First-principles data

rhombohedral TiNb3WC5 (space group R3m, no. 160); DFT (PBEsol); electronic DOS in a window of about ±0.2 eV centered on the Fermi energy: 0.348 states/eV per atom
O1-NiO2 (space group P-3m1), -1.5% biaxial strain in the (0001) plane; DFT (LDA); volume per atom: 9 Å^3/atom
monoclinic SbBr3 (space group C2/m, no. 12), ε_[100] = -1.6%, uniaxial; PBE+D3(BJ); softest optical mode frequency at q = 0 (negative if unstable): 17.20 cm^-1
hexagonal NiPdAs (space group P-62m, no. 189); DFT (PBE); volumetric mass density: 9.301 g/cm^3; average nearest-neighbor distance ⟨d_NN⟩: 2.519 Å; a-axis length: 7.027 Å; unit-cell parameter c: 3.006 Å; mean Ni-site bond distance (CN = 11): 2.743 Å; vs measured: NiPdAs (majakite): density = 10.5 g/cm³ (calculated from cell, X-ray)